Calculated properties

stannite-type copper magnesium tin sulfide, substitutional Sb impurity at the Sn site (SbSn), under the most favorable growth conditions for the defect by r²SCAN with HSE06 band edges → formation energy with Fermi level in mid gap 1.06 eV
2H-molybdenum(IV) sulfide (P63/mmc), substitutional Mn impurity at the Mo site (MnMo), under the most favorable growth conditions for the defect by r²SCAN+rVV10 with HSE06 band edges → formation energy with Fermi level in mid gap 1.58 eV
NiAs-type BaO (P63/mmc), interstitial O, in the growth that favours it most by r²SCAN with HSE06 band edges → formation energy with Fermi level in mid gap 1.31 eV
tetragonal Al4C2SSe (I-4), interstitial H (H_i), under the most favorable growth conditions for the defect by r²SCAN with HSE06 band edges → formation energy with Fermi level in mid gap 0.89 eV